{"compound": "Mg2AsN3", "space_group": "Cmc21", "system": "(100) surface", "method": "r2SCAN", "ionization potential [eV]": 4.50}
{"compound": "Ca2B2S5", "space_group": "C2/c", "system": "(100) facet", "method": "r2SCAN", "ionization potential [eV]": 5.73}